First-principles data

With r2SCAN+D3(BJ), we obtain for platinum ditelluride (PtTe2) (P-3m1) (remark: doubtful) a density of states N(E) averaged over approximately E_F ± 0.4 eV of 0.345 states/eV per atom.